Calculated properties

With r²SCAN, we obtain for the basal 30° Shockley partial in silicon carbide in No. 186 (4H polytype, Burgers vector 1/3⟨1-100⟩, line along ⟨11-20⟩, glide plane (0001), core structure: shuffle set, without the glide set's core column, dipole array with cores 17 Å apart) (remark: not checked against measurements) a prelogarithmic energy factor of 0.316 eV/Å and an average excess volume per unit length of the C-core and Si-core dislocations of 3.0 Å³/Å. With optB88-vdW//r2SCAN+rVV10, we obtain for the reaction SiMe2(C2H4CF3)(NMe2) → SiMe2(C2H4CF3)* + NMe2* (SiMe2(C2H4CF3)(NMe2) = (dimethylamino)dimethyl(3,3,3-trifluoropropyl)silane) on clean Ru(0001) surface (1.01 nm² surface unit cell) (remark: not checked against measurements) a ΔE_r for forming the adsorbed products from the non-interacting reactants, with the surface annealed of -1.81 eV. With optB88-vdW//rev-vdW-DF2, we obtain for the reaction cyclo[CH2CH2CH2CH2CH]* → cyclo[CH2CH2CH2CHCH]* + H* on N-terminated ε-TaN(10-11) (remark: not checked against measurements) a ΔE_r (each adsorbed species calculated separately) of -0.73 eV. Calculations on a free-standing 0.46 nm diameter [10-10] nanowire of tungsten carbide in No. 187 (8 atoms per unit cell, composition W₄C₄) with r²SCAN yield a broken-bond fraction of the ideal bulk-truncated structure (bulk bonds ≤ 2.64 Å) of 50 % and a ratio of undercoordinated to total atoms N_uc/N_tot for the ideal bulk truncation of 100 %. Calculations on methoxytrimethylsilane adsorbed on clean Cu(111) surface (0.88 nm² surface unit cell) with transition-state theory on rev-vdW-DF2//r2SCAN+rVV10 (remark: this method missed its lab check on desorption) yield a log10(k_des/s⁻¹) for molecular desorption at 150 °C of 12.6. Calculations on the reaction Al(C2H5)3* → Al vacancy + Al(C2H5)3(g) at a top Al atom (originally bonded to 5 F) on glassy AlF₃ (surface unit cell of 1.39 nm²) with RPBE//r2SCAN+rVV10 (remark: not checked against measurements; a state may be metastable; one site of one small amorphous model) yield a desorption energy (E_des) of the etch product of -0.03 eV. With r2SCAN+rVV10//rev-vdW-DF2, we obtain for the reaction SiF3I* → SiF3* + I* on Si-terminated NiSi2(111) (remark: not checked against measurements) a ΔE_r (each adsorbed species calculated separately) of -1.16 eV. Calculations on the cleavage of CH₂OH adsorbed on PtSi(011) into CH₂ and OH surface species with non-spin-polarized r2SCAN+rVV10//rev-vdW-DF2 in VASP (remark: the same calculation in rev-vdW-DF2 missed its lab check; these minima needn't be the lowest) yield a forward barrier height from the neighboring reactant-side minimum to the saddle point of 0.615 eV and a reverse activation barrier from the local minimum immediately after the transition state of 1.538 eV. Calculations on a Zn atom (bonded to 4 O at 1.92 to 2.02 Å) in amorphous phase of InGaZnO₄ (3 K/ps quench) (pristine, quenched model 1) with HSE06 on r2SCAN geometries (remark: such values missed their lab check; a learned potential made the glass) yield a zinc-67 quadrupolar coupling C_Q of 13.9 MHz. Calculations on the fcc rhodium (111) junction containing 3.6 sulfur atoms per square nanometre at the interface (stack given from the bottom upwards, close-packed rows parallel, two leads in alignment) with r²SCAN (remark: an idealized interface) yield an average Bader charge per S atom in the interlayer of -0.34 e and a nearest-neighbour S–Rh spacing (minimum) of 2.28 Å. With RPBE, we obtain for the Al vacancy on Al/Mo-terminated A15 Mo3Al(211) (ideal surface with the energetically preferred termination) (remark: not checked against measurements; its lowest form is Mo vacancy plus Mo on Al's site; this ideal face wouldn't be stable in equilibrium) an effective formation energy for the stoichiometric composition of the bulk at 300 °C, relative to that bulk of 1.42 eV. Calculations on Ga on N's site in wurtzite GaN in P63mc (net spin 2 μB at charge +2 and 3 μB at charge +1) with DD-r2SCAN yield a total mass-weighted distortion ΔQ (+2/+1) of 2.76 amu^½ Å and a largest shift in atomic position between the relaxed +2 and +1 charge states of 0.28 Å.